First-principles data

At the r2SCAN+rVV10 level, a (110)-stacked superlattice of perovskite-structured CaTiO3 and CaZrO3 (period of 1 + 1 cation planes, relaxed to zero stress) (remark: not checked against measurements) shows an E_form from 0.5 perovskite-type CaTiO3 and 0.5 perovskite-type CaZrO3 of 91.3 meV per formula unit.